Computed values

crystal; symmetry; system; theory; remark; ²⁵Mg isotropic hyperfine coupling constant [MHz]; axial component b of the ²⁵Mg hyperfine tensor (A_∥ = A_iso + 2b) [MHz]
magnesium monoxide; Fm-3m, no. 225; N on the O site neighboring the O vacancy, charge +2, spin 1/2, about C2 symmetry, nucleus: Mg with 5 O at 2.03 to 2.11 Å and 1 N at 2.19 Å, 2.19 Å from the atom with the most spin, mean of 2 alike; DD-PBE0 on HSE06 geometries; the isotropic part lacks core polarization; -4.96; -1.94
h-BN; P63/mmc; Mg on B's site, at the measured lattice, charge 0, spin 1/2, about C1 symmetry, nucleus: Mg with 4 N at 1.90 to 2.17 Å, part of the defect, 1.99 Å from the atom with the most spin; r2SCAN on HSE06 geometries; the isotropic part lacks core polarization; 7.02; -0.80
4H-carborundum; P63mc, no. 186; Mg on the Si site neighboring P on the C site, 4H polytype, charge +2, spin 3/2, on the quasi-cubic site of C and the quasi-cubic site of Si, about C3v symmetry, nucleus: Mg with 4 C at 2.09 to 2.36 Å and 1 P at 2.39 Å, part of the defect, 2.09 Å from the atom with the most spin; HSE; the isotropic part lacks core polarization; -4.80; 1.20